r2SCAN+rVV10 run on monoclinic TlCl4 (C2/m) finished: mean electron mass = 1.70 m_e
r2SCAN+U run on monoclinic Sr3Ti5O12 (C2/c) finished: mean electron mass = 4.80 m_e
r2SCAN+rVV10 run on C26H42Si2 (P-1) finished: mean electron mass = 12.00 m_e
r2SCAN+rVV10 run on monoclinic C9H14O2 (P2_1) finished: mean electron mass = 7.30 m_e